When IrWO5 (space group Amm2, #38) is calculated with HSE06 hybrid DFT, the average DOS within approximately ±0.2 eV of the Fermi level is 0.185 states/eV per atom. We ran Stillinger-Weber (force field) on CdZnHg2STe3 (space group Amm2, #38) ((001) plane strained biaxially by -1.6%) (remark: without LO-TO splitting) and found that its highest optical phonon frequency at Γ is 346 1/cm. We ran HSE06 hybrid DFT on MgPd3Co2 (space group P-3m1, #164) (remark: doubtful: the cell is unstable against strain in DFT) and found that its compression modulus is 134 GPa. We ran r2SCAN meta-GGA on CdGaAlSSe3 (space group P1) and found that its static ε_r is 9. We ran r2SCAN meta-GGA on SrAuSi3 (space group I4mm, #107) and found that its ρ_ph(300 K) in the ab plane is 17.03 micro-ohm cm, its c-axis resistivity due to electron-phonon scattering at room temperature is 79.75 micro-ohm cm, its λ_ep is 0.506 and its mean free path of electrons at room temperature is 8.577 nm. When W2IrNi (space group Pmm2) is calculated with r2SCAN+SOC, the volume is 14 Å^3/atom. We ran SCAN+rVV10 on CoRuF6 (space group R-3, #148) (under 3 GPa pressure) and found that its computed E_g is 0.0 eV. We ran GGA-PBEsol on alpha′-CoFe ((110) plane strained biaxially by +1.2%) and found that its lowest ω_opt(Γ) (< 0 if imaginary) is 238.3 1/cm.